Simulation summary

HSE12 gives the (11-20) surface plane of rhombohedral Mo4C3 (R3m) (6.0 Å thin film) a density of states within about 0.2 eV of the Fermi energy of 0.323 states/eV per atom.

r²SCAN+SOC gives the (001) surface plane of orthorhombic MgAu6Zn5 (Immm) (19.7 Å thin film) a density of states within about 0.2 eV of the Fermi energy of 0.260 states/eV per atom.

HISS gives a film, in (001) orientation, of MgTaGe (~14 Å thick, indexed on the ordered crystal's axes, outermost Mg replaced by Cd) a density of states within about 0.2 eV of the Fermi energy of 0.406 states/eV per atom.

LDA predicts that a film, in (11-20) orientation, of Co2NiSi3 (≈8-Å-thick layer, film plane {110} in the underlying cubic frame) has a density of states within about 0.2 eV of the Fermi energy of 0.679 states/eV per atom.

r²SCAN+SOC predicts that the (110) surface plane of tetragonal CrTaC2 (P4/mmm) (8.6 Å thin film) has a density of states within about 0.2 eV of the Fermi energy of 0.423 states/eV per atom, a maximum atom-resolved spin moment of 2.623 μ_B and a largest magnitude of the atomic orbital moment μL of 0.017 μ_B.

PBEsol gives the (0001) surface plane of trigonal Au7Ag2 (P-31m) (14.2 Å thin film) a density of states within about 0.2 eV of the Fermi energy of 0.280 states/eV per atom.

optB88-vdW gives monoclinic Nb6Mo (C2/m) a density of states within about 0.2 eV of the Fermi energy of 1.257 states/eV per atom.

rVV10 predicts that a nanosheet of monoclinic GeSbTe3 (P21/m) (1L) has a density of states within about 0.2 eV of the Fermi energy of 0.635 states/eV per atom.

HSE06 gives the (100) surface plane of tetragonal SrRuSn3 (I4mm) (9.6 Å thin film) a density of states within about 0.2 eV of the Fermi energy of 0.524 states/eV per atom.

r2SCAN predicts that the (100) surface plane of tetragonal Cu8P (I4/mmm) (11.3 Å thin film) has a density of states within about 0.2 eV of the Fermi energy of 0.319 states/eV per atom.

r²SCAN+SOC predicts that the (100) surface plane of tetragonal LaAg2Zn2 (I4/mmm) (8.5 Å thin film) (remark: doubtful) has a density of states within about 0.2 eV of the Fermi energy of 0.581 states/eV per atom.

HSE12s predicts that the (101) surface of Ga-III (I4/mmm) (9.5 Å film) (remark: doubtful) has a density of states within about 0.2 eV of the Fermi energy of 0.273 states/eV per atom.

HISS gives the (110) surface plane of cubic TiCoNiZn (F-43m) (8.1 Å thin film) a density of states within about 0.2 eV of the Fermi energy of 0.362 states/eV per atom.

r2SCAN gives tetragonal Au4Cu4Sn (I4/m) a density of states within about 0.2 eV of the Fermi energy of 0.290 states/eV per atom.

SCAN+rVV10 gives a film, in (0001) orientation, of Rh2In3 (thickness of about 11 Å, with substitution of the outermost In by Al) a density of states within about 0.2 eV of the Fermi energy of 0.495 states/eV per atom.

r²SCAN+SOC gives the (100) surface plane of tetragonal Rh2Pd (I4/mmm) (8.1 Å thin film) a density of states within about 0.2 eV of the Fermi energy of 1.740 states/eV per atom.